Simulation summary

| formula | symmetry | functional | result |
|---|---|---|---|
| Ti$_2$TaSi$_6$ | C222, #21 | DFT (r2SCAN) | bulk modulus K 167 GPa |
| (001)-oriented Ta$_5$MnRu$_6$ surface | Immm, #71 | DFT (r2SCAN) | molecular H$_2$O adsorption energy (DFT, r2SCAN) -1.09 eV |
| GaZr4Se8 | R-3m | DFT (r2SCAN) | shear modulus 22 GPa; Young's modulus of elasticity 51 GPa |
| V3Cr4 | R3m | DFT (r2SCAN) | maximum atomic magnetic moment μ$_{max}$ 2.17 μB; J$_s$ 0.00 T; abs(P(E$_F$)) 34 %; energy of the lowest non-ferromagnetic order relative to the ferromagnetic state -47 meV per magnetic atom |
| (331)-oriented half-Heusler TiRhSn surface | - | DFT (PBEsol) | surface formation energy 1.37 J/m² |
| (001)-oriented Ruddlesden-Popper Ca$_2$MnO$_4$ surface | I4$_1$/acd, #142 | DFT (r2SCAN) | adsorption energy of HCOO calculated with the r²SCAN functional -0.39 eV |
| Sc$_5$As$_2$Se$_2$ | Cmce, #64 | DFT (r2SCAN) | mean atomic volume 19.7 Å³/atom |
| Hf$_2$N | P$\bar{3}$m1, #164 | DFT (r2SCAN) | density ρ 13.25 g/cm^3; cohesive energy 7.20 eV atom⁻¹; total density of states (TDOS) at E$_F$ 0.709 per eV per atom |
| Nb$_4$FeP | I422, #97 | DFT (r2SCAN) | shear modulus 110 GPa; Young's modulus of elasticity 278 GPa |
| NiIn$_3$ | Pnma, #62 | r2SCAN+rVV10 | ΔE for the lowest-energy site swap of two unlike atoms 1.42 eV |
| Zr2Ir | I4/mcm | DFT (r2SCAN) | signed spin polarisation of the current (majority +, minority −) 0.00 %; minimum plasma frequency over all directions 3.25 eV; maximum plasma frequency over all directions 3.45 eV; ρλ product 15.0 10⁻¹⁶ Ω m²; minimum ρλ over the transport axes 13.6 10⁻¹⁶ Ω m²; product of bulk resistivity and mean free path along the least favourable axis 15.8 10⁻¹⁶ Ω m² |
| tetragonal Mo5Si3 | I4/mcm | DFT (r2SCAN) | magnetic moment 0.00 Bohr magnetons per atom |